First-principles data

gas-phase dissociative ionization e⁻ + Hf(NMe2)3(OAc) → Hf(NMe2)2(OAc) + NMe2⁺ (rearranged) + 2 e⁻
functional: PBE0-D3(BJ)//ωB97X-D3(BJ)
remark: not checked against measurements
0 K thermochemical threshold energy: 9.91 eV

the gas-phase dissociative ionization e⁻ + NbCl5(NCMe) → NbCl4(NCMe)⁺ + Cl + 2 e⁻, NCMe: acetonitrile
functional: r2SCAN-D4//ωB97X-D3(BJ)
remark: not checked against measurements
0 K thermochemical threshold energy: 9.93 eV